DFT results

[ωB97M-V//ωB97X-D3(BJ)] TiFCl⁻(g) → TiCl⁻(g) + F(g) (remark: not checked against measurements; a ground state's spin is unsure): 0 K dissociation energy = 6.44 eV
[vdW-DF2] AlMe2(OiPr) adsorbed on Ir(111), with a quarter layer of O in fcc hollows (2×2), undissociated, 0.98 molecules/nm² (remark: at best metastable, as a reacted form is lower in r2SCAN+rVV10): shortest Al-O bond length between adsorbate and surface = 1.90 Å
[r²SCAN] alpha-quartz SiO2 in P3221, Sn on Si's site next to interstitial Li, charge +1, atom: Sn with 4 O at 1.89 to 1.96 Å, part of the defect: Sn Bader charge q (ground state) = 2.52 e
[r²SCAN+rVV10] cerium-doped Hf0.5Zr0.5O2, antipolar orthorhombic phase (Pbca), dopant concentration 6.25% of cation sites, polar-phase (001) in-plane lattice, ε_∥ = -1%, this phase in its lowest-energy epitaxial orientation, single quasirandom Hf15Zr15Ce2O64 supercell: ECN of O = 3.4, mean bond distance of O to its bonded neighbours = 2.142 Å
[LAK on r²SCAN geometries] amorphous Ga2O3, O atom (neighbours Ga at 1.84 Å (which has 4 O), Ga at 1.88 Å (4 O), Ga at 2.04 Å (4 O); 2.99 Å from the defect) at an O vacancy holding one H (charge 0; as H on metal; the missing O was bonded to 3 Ga; nearest metals Ga at 1.8 Å, Ga at 1.9 Å, Ga at 2.1 Å, Ga at 3.1 Å and Ga at 3.3 Å) (remark: not checked against measurements; a learned potential made the glass; this form is never the stable one in HSE06): ¹⁷O Fermi contact term = -141 MHz, smallest-magnitude ¹⁷O A-tensor principal component = -127 MHz, ¹⁷O hyperfine principal value (intermediate in magnitude) = -128 MHz, principal value of A(¹⁷O) with the largest magnitude = -169 MHz
[ωB97X-D3(BJ)] gaseous TaHF⁺, triplet, cation of: fluorohydridotantalum: harmonic vibrational frequency of mode 1 of 3 (ascending order) = 504 cm⁻¹, harmonic vibrational frequency of mode 2 of 3 (ascending order) = 795 cm⁻¹, harmonic vibrational frequency of mode 3 of 3 (ascending order) = 2015 cm⁻¹
[HSE06 on r²SCAN geometries] amorphous InGaZnO4, Zn atom (neighbours O at 1.89, 1.93 and 1.99 Å; nearest metal Ga at 2.91 Å; 2.24 Å from the defect) at an O vacancy (charge +1; the missing O was bonded to 2 In, 1 Ga and 1 Zn; nearest metals In at 2.0 Å, Zn at 2.2 Å, Ga at 2.3 Å, In at 2.8 Å and Zn at 3.2 Å) (remark: not checked against measurements; a learned potential made the glass; it may ionize in a larger cell; the isotropic part lacks core polarization; this form is never the stable one in HSE06): ⁶⁷Zn Fermi contact coupling constant = 61.8 MHz, principal ⁶⁷Zn hyperfine coupling constant of smallest magnitude = 56.0 MHz, ⁶⁷Zn hyperfine principal value (intermediate in magnitude) = 58.1 MHz, largest-magnitude ⁶⁷Zn A-tensor principal component = 71.2 MHz
[PBEsol + Landauer transport] Σ37 (743)[-111] symmetric tilt grain boundary in CsCl-type IrAl (remark: the same calculation in r2SCAN missed its lab check on pure metals' clean boundaries; may depend on the cell's size): areal resistance = 6.32 fΩ m², mean electron reflection probability = 67.4 %, Landauer conductance per unit cross-sectional area = 0.1067 ×10¹⁵ S/m²
[HSE] diamond cubic silicon, substitutional rhodium dopant (RhSi), charge 0, spin 1/2, about C3v symmetry, nucleus: Si with 4 Si at 2.35 to 2.36 Å, 5.88 Å from the atom with the most spin, mean of 3 alike (remark: sensitive to the k-mesh; the isotropic part lacks core polarization): isotropic hyperfine interaction with the ²⁹Si nucleus = -7.14 MHz, b(²⁹Si) (A∥ = a + 2b) = -1.31 MHz
[LAK ΔSCF on r²SCAN geometries] a-InGaZnO (In:Ga:Zn = 3:1:2), O atom (neighbours Ga at 1.85 Å (which has 3 O), Ga at 1.93 Å (4 O), Zn at 2.02 Å (4 O), Zn at 2.49 Å (5 O); 2.69 Å from the defect) at an O vacancy holding one H (charge +1; as H on metal; the missing O was bonded to 1 In, 1 Ga and 2 Zn; nearest metals Ga at 1.7 Å, In at 2.2 Å, Zn at 2.9 Å, Zn at 3.0 Å and Zn at 3.0 Å) (remark: not checked against measurements; a learned potential made the glass; includes a lasting rearrangement of the glass; without the cell's charged background, about 0.2 eV higher per unit of positive charge): O 1s chemical shift in binding energy, referenced to the average of all O sites in the defect-free film = 0.45 eV
[GGA-PBEsol] gallium nitride (GaN) in P6_3mc, hexagonal wurtzite, tensile loading parallel to [10-11], cell otherwise free to deform (remark: the same calculation in r2SCAN missed its lab check): ideal tensile strength (first maximum of the true stress) = 35.3 GPa
[ωB97X-D3(BJ)] gaseous NiI(NH2), name: amidoiodonickel: ZPE = 0.685 eV, lowest vibrational frequency in the harmonic approximation = 76 cm⁻¹, largest harmonic wavenumber = 3657 cm⁻¹